DFT results

1. C4Ge7Si3 (Cm, #8), neutral Ge vacancy (site 3 of 7), 42-atom supercell, referenced to the pure elements: PBEsol defect formation enthalpy ΔHf 2.28 eV
2. Co3Ir3W2 (Amm2, #38), Ir-site Ag (site 1 of 2), 1/12 substitution: HSE06 (remark: doubtful: the cell isn't fully relaxed) density of electronic states g(E) within roughly 0.4 eV on either side of the Fermi level 0.391 states/eV per atom, spin polarization near the Fermi level 14.63 %, total magnetization of the cell 18.46 Bohr magnetons, maximum atom-resolved spin moment 2.004 Bohr magnetons
3. LaYOs4 (F-43m), Sr substituting for Y, 1 in 4: r²SCAN+D3(BJ)-ATM+SOC density of electronic states g(E) within roughly 0.4 eV on either side of the Fermi level 0.968 states/eV per atom
4. NiSiTi (P-62m, #189), (10-10) slab, 15.7 Å thick film: PBEsol surface energy γ 2.88 J/m2